{"formula": "Hg2Cd4SeS5", "sg": "#156", "case": "(11-20)-plane biaxial strain: +1.5%", "xc": "PBEsol", "perpendicular strain ε_⊥ along the (11-20) normal [%]": -1.504}
{"formula": "MoHfN2", "sg": "#164", "case": "(11-20)-plane biaxial strain: +2%", "xc": "PBE", "perpendicular strain ε_⊥ along the (11-20) normal [%]": -1.294}
{"formula": "Mo2VN3", "sg": "#187", "case": "(11-20)-plane biaxial strain: +0.8%", "xc": "PBEsol", "perpendicular strain ε_⊥ along the (11-20) normal [%]": -0.577}
{"formula": "SnGe4Si", "sg": "P3m1", "case": "-2.25% biaxial strain in the (11-20) plane", "xc": "PBE", "perpendicular strain ε_⊥ along the (11-20) normal [%]": 1.336}
{"formula": "α-quartz-type FePO4", "sg": "P3121", "case": "-1.5% biaxial strain in the (11-20) plane", "xc": "PBEsol", "remark": "not the ground state", "perpendicular strain ε_⊥ along the (11-20) normal [%]": 0.801}
{"formula": "TaP", "sg": "P-6m2", "case": "-1.5% biaxial strain in the (11-20) plane", "xc": "r²SCAN", "perpendicular strain ε_⊥ along the (11-20) normal [%]": 1.391}
{"formula": "ZnCu5", "sg": "#164", "case": "(11-20)-plane biaxial strain: +2.4%", "xc": "PBEsol", "perpendicular strain ε_⊥ along the (11-20) normal [%]": -1.934}
{"formula": "SnSi6C7", "sg": "#160", "case": "(11-20)-plane biaxial strain: +1%", "xc": "PBE", "perpendicular strain ε_⊥ along the (11-20) normal [%]": -0.332}
{"formula": "Mg3Sb2", "sg": "P-3m1", "case": "+0.5% biaxial strain in the (11-20) plane", "xc": "r²SCAN", "perpendicular strain ε_⊥ along the (11-20) normal [%]": -0.367}
{"formula": "YLu2ScO6", "sg": "R3", "case": "-1% biaxial strain in the (11-20) plane", "xc": "r²SCAN", "perpendicular strain ε_⊥ along the (11-20) normal [%]": 0.630}
{"formula": "Ga5In3Te3Se5", "sg": "#156", "case": "(11-20)-plane biaxial strain: -0.8%", "xc": "PBE+D3(BJ)", "perpendicular strain ε_⊥ along the (11-20) normal [%]": 0.430}
{"formula": "Ge5SiN8", "sg": "#166", "case": "(11-20)-plane biaxial strain: +2.25%", "xc": "PBE", "perpendicular strain ε_⊥ along the (11-20) normal [%]": -0.789}